Computed values

CrMn6GaN2 (space group P4/mmm, tetragonal) by r2SCAN meta-GGA -> absorption cross section per unit volume of a small sphere in water from 400 to 700 nm 14 μm²/μm³, absorption cross section per unit volume of a small sphere in water from 700 to 1350 nm 6.9 μm²/μm³
Pt5Ag6 (space group C2/m) by r2SCAN meta-GGA -> absorption cross section per unit volume of a small sphere in water from 400 to 700 nm 18 μm²/μm³, absorption cross section per unit volume of a small sphere in water from 700 to 1350 nm 4.5 μm²/μm³
Zr3Pd7Si4 (space group C2/m, monoclinic) by r2SCAN meta-GGA -> absorption cross section per unit volume of a small sphere in water from 400 to 700 nm 15 μm²/μm³, absorption cross section per unit volume of a small sphere in water from 700 to 1350 nm 5.1 μm²/μm³
CaRh2In3 (space group Cmcm) by r2SCAN meta-GGA -> absorption cross section per unit volume of a small sphere in water from 400 to 700 nm 23 μm²/μm³, absorption cross section per unit volume of a small sphere in water from 700 to 1350 nm 7.0 μm²/μm³
ThCoGa4 (space group Cmcm, orthorhombic) by r2SCAN meta-GGA -> absorption cross section per unit volume of a small sphere in water from 400 to 700 nm 12 μm²/μm³, absorption cross section per unit volume of a small sphere in water from 700 to 1350 nm 4.2 μm²/μm³
Nb3Cu3C (space group Fd-3m, cubic) by r2SCAN meta-GGA -> absorption cross section per unit volume of a small sphere in water from 400 to 700 nm 14 μm²/μm³, absorption cross section per unit volume of a small sphere in water from 700 to 1350 nm 4.9 μm²/μm³
V2CS (space group R-3m, rhombohedral) by r2SCAN meta-GGA -> absorption cross section per unit volume of a small sphere in water from 400 to 700 nm 17 μm²/μm³, absorption cross section per unit volume of a small sphere in water from 700 to 1350 nm 5.2 μm²/μm³
TiMo2Se4S2 (space group P3m1, trigonal) by r2SCAN+rVV10 -> absorption cross section per unit volume of a small sphere in water from 400 to 700 nm 6.1 μm²/μm³, absorption cross section per unit volume of a small sphere in water from 700 to 1350 nm 1.3 μm²/μm³
Hf3Ag5 (space group P4/mmm, tetragonal) by r2SCAN meta-GGA -> absorption cross section per unit volume of a small sphere in water from 400 to 700 nm 17 μm²/μm³, absorption cross section per unit volume of a small sphere in water from 700 to 1350 nm 4.1 μm²/μm³
Zr2GaC (space group R-3m, rhombohedral) by r2SCAN meta-GGA -> absorption cross section per unit volume of a small sphere in water from 400 to 700 nm 14 μm²/μm³, absorption cross section per unit volume of a small sphere in water from 700 to 1350 nm 5.2 μm²/μm³
ordered Hf0.5Zr0.5Ag2 (space group P4/mmm, tetragonal) by r2SCAN meta-GGA -> absorption cross section per unit volume of a small sphere in water from 400 to 700 nm 17 μm²/μm³, absorption cross section per unit volume of a small sphere in water from 700 to 1350 nm 4.9 μm²/μm³
Cs2Na(CO3)2 (space group R-3m, rhombohedral) by r2SCAN meta-GGA -> absorption cross section per unit volume of a small sphere in water from 400 to 700 nm 2.1 μm²/μm³, absorption cross section per unit volume of a small sphere in water from 700 to 1350 nm 4.7 μm²/μm³
La2RhAg (space group P21/m, monoclinic) by r2SCAN meta-GGA -> absorption cross section per unit volume of a small sphere in water from 400 to 700 nm 17 μm²/μm³, absorption cross section per unit volume of a small sphere in water from 700 to 1350 nm 7.1 μm²/μm³
BaNi2InSn (space group P4/nmm, tetragonal) by r2SCAN meta-GGA -> absorption cross section per unit volume of a small sphere in water from 400 to 700 nm 27 μm²/μm³, absorption cross section per unit volume of a small sphere in water from 700 to 1350 nm 6.5 μm²/μm³
Y2Mg3Zn2 (space group C2/m, monoclinic) by r2SCAN meta-GGA -> absorption cross section per unit volume of a small sphere in water from 400 to 700 nm 25 μm²/μm³, absorption cross section per unit volume of a small sphere in water from 700 to 1350 nm 5.5 μm²/μm³
La3Pd2Si2N3 (space group I4/mmm, tetragonal) by r2SCAN meta-GGA -> absorption cross section per unit volume of a small sphere in water from 400 to 700 nm 15 μm²/μm³, absorption cross section per unit volume of a small sphere in water from 700 to 1350 nm 16 μm²/μm³